DFT results

Within GGA-PBE, LuScTi2O7 (C2/m) is found to have a directional harmonic mean hole mass ⟨1/mh*⟩⁻¹ of 1.358 m₀. Within r²SCAN+D4, beta-GaN (+3% biaxial strain in the (110) plane) is found to have a directional harmonic mean hole mass ⟨1/mh*⟩⁻¹ of 0.357 m₀, an energy difference ΔE with respect to the unstrained lattice of 25.90 meV per atom and a mean in-plane stress σ∥ (positive = tensile) of 11.93 GPa. Experimentally, unstrained GaN (hexagonal, P63mc) has a hole mass of 0.6 m_e (298 K).